Task: estimate the PBEsol result for a neutral missing nitrogen atom (V_N) (next to 2 Hf and 4 Zr) in Hf1 N2 Zr1 in P4/mmm (32 atoms per supercell).
Answer: mean outward shift of the defect site's first shell of neighbours 0.030 Å and largest shift of a host atom 0.062 Å